Computed values

| Formula | Space group | Case | Method | Remark | Result |
|---|---|---|---|---|---|
| Si_Sn in free-standing monolayer 1T-SnS2 | - | - | r²SCAN+rVV10 + SOC | one charge is never the lowest in HSE06 (negative U); such values missed their lab check | trap level Et − Ev (+1/+2) 0.31 eV; trap depth Ec − Et (+1/+2) 1.64 eV; ε(+2/+1) vs. vacuum -6.80 eV; trap level Et − Ev (0/+1) -0.40 eV; trap depth Ec − Et (0/+1) 2.36 eV; ε(+1/0) vs. vacuum -7.51 eV |
| zincblende gallium(III) antimonide | F-43m | copper interstitial defect (Cu_i) | DD-RSH-CAM | an unsure finite-size correction; a lower state may be missing; the guest may have taken a host atom's site; spin-orbit coupling matters here, and is left out; less sure for a partly filled d or f shell; this method missed its lab check | trap level Et − Ev (-1/+1) 0.75 eV; trap depth Ec − Et (-1/+1) 0.27 eV |
| an adatom of Zr on free-standing monolayer 1T-ZrS2 | - | - | dielectric-dependent range-separated hybrid r²SCAN | such values missed their lab check | trap level Et − Ev (-1/0) 2.13 eV; trap depth Ec − Et (-1/0) 0.72 eV; ε(0/-1) vs. vacuum -5.37 eV; trap level Et − Ev (-2/-1) 2.48 eV; trap depth Ec − Et (-2/-1) 0.38 eV; ε(-1/-2) vs. vacuum -5.03 eV |
| single interstitial Tl atom in a-Si3N4 | - | most stable site in each amorphous cell, cell-averaged | r2SCAN meta-GGA | not checked against measurements; a learned potential made the glass; charge or spin leaves the guest in some cells; the guest binds to a flaw of the glass in some cells; inside a band | trap level Et − Ev (+2/+3) -0.34 eV |